Calculated properties

At the rev-vdW-DF2 level, WCp2H2 adsorbed on bare Cu(111) (non-dissociative adsorption, θ = 1.14 nm⁻²) shows a d_min(H_ads-Cu_surf) of 1.85 Å.